Crystal, Space group, System, Functional, Remark, "Binding energy Eb between the vacancy and the S interstitial (zero-point vibrations omitted, positive if binding is favourable) [eV]", "S–vacancy binding energy (relative to interstitial S, positive for attraction, with r2SCAN ZPE correction) [eV]"
tantalum(III) nitride (TaN), #187, "V_Ta–S complex, S coordinated by 2 N", PBEsol on rescaled r2SCAN geometries, "not checked against measurements; the small cell strains the interstitial, raising its energy", 4.49, 4.53